DFT results

Compound & Symmetry & Functional & Formation energy [eV per atom] & measured \\
\hline
Mn2O(CN2) & C2 & DFT-r2SCAN & -0.8 & - \\
copper molybdenum chloride (Cu$_{3}$Mo$_{2}$Cl$_{9}$) & Cm, No. 8 & r2SCAN+rVV10 & -1.0 & - \\
lithium barium scandium oxide (LiBa$_{2}$ScO$_{4}$) & Cmc2$_{1}$, No. 36 & DFT-PBE & -2.7 & - \\
Sb$_{2}$O$_{3}$ (antimony sesquioxide) & Pnma, No. 62 & DFT-r2SCAN & -1.4 & Sb4O6 (phase not stated): formation enthalpy = -1418.1 kJ/mol, or -1.4697 eV/atom (298 K) \\